| Compound | Case | Method | Remark | Result |
|---|---|---|---|---|
| non-crystalline In-Ga oxide of metal composition In:Ga = 2:1 | O atom (bonded to 4 In at 2.10 to 2.31 Å), defect-free, quenched sample 5 | r²SCAN | such values missed their lab check; a learned potential made the glass; the sign means little, as η is near 1 | oxygen-17 quadrupolar coupling C_Q -2.32 MHz; asymmetry ηQ of the quadrupole coupling tensor 0.99 |
| amorphous Ru50Ti50 | melt-quenched | PBEsol | a learned potential made the glass | minimum Ru–Ru pair distance r_min 2.43 Å; d_min(Ru–Ti) 2.28 Å; minimum Ti–Ti pair distance r_min 2.63 Å |
| bare (010) surface of NiSi (space group Pnma, b < a and b < c) | C atom (bonded to O and Ni, and to Ni of the surface; one of 2 alike) of intact adsorbed Ni(CO)4, coverage 0.89 per nm² | r2SCAN+rVV10 | the thin slab distorts; the surface is metastable, as it has a lower form; partly dissociated, with a bond stretched by over 18%; at best metastable, as a reacted form is lower | d(C–O) 1.16 Å; d(C–Ni) 1.99 Å; carbon–nickel bond distance to the surface 1.86 Å; height relative to the topmost heavy atom of the surface before adsorption 2.1 Å |
| AlF3_ads on platinum (111) | - | detailed balance with unit sticking on r2SCAN+rVV10//rev-vdW-DF2 | the same calculation in rev-vdW-DF2 missed its lab check on binding energies | log10 of the thermal desorption rate constant k_des in s⁻¹ at 200 °C 1.7; log10 of the thermal desorption rate constant k_des in s⁻¹ at 300 °C 4.1; log10 of the thermal desorption rate constant k_des in s⁻¹ at 400 °C 5.7 |
| the second intermediate in the aqueous cleavage of the Si-Si bond of Si(OH)3-SiF3 (a cluster model of silicon) by HF | 3 further explicit waters, etchant at 1 mol/L, associative path; at this point: with the bond broken and a new group on the center | ωB97M-V/SMD//B3LYP-D4 | - | intrinsic atomic orbital partial charge on the central silicon atom 2.01 e; net atomic charge of the leaving Si from IAO population analysis 1.06 e; Si-F WBO (newly formed bond) 0.63 |
| PF3(ads) → PF2(ads) + F(ads) on CoSi2(110) with mixed Co/Si termination | - | rev-vdW-DF2 | not checked against measurements | reaction energy for separately adsorbed reactants and products 0.03 eV |
| reaction ScCl3* + SiH3* → ScCl2* + SiH3Cl* on Sc/Si-terminated ScSi(010) (axes c < a < b) | - | optB88-vdW//rev-vdW-DF2 | this method puts whole depositions too far uphill | reaction energy for separately adsorbed reactants and products 2.31 eV |
| reaction SiHCl3* → SiCl3* + H* on Si-terminated Mo3Si(110) precovered with 3.7 PF3 per nm² | 1.35 nm² cell | optB88-vdW//rev-vdW-DF2 | the same calculation in rev-vdW-DF2 missed its lab check on clean surfaces' barriers; it binds differently on the clean surface; the clean surface's value is doubtful | coverage-induced shift of the transition-state energy from its clean-surface value, both relative to the gas phase 0.31 eV |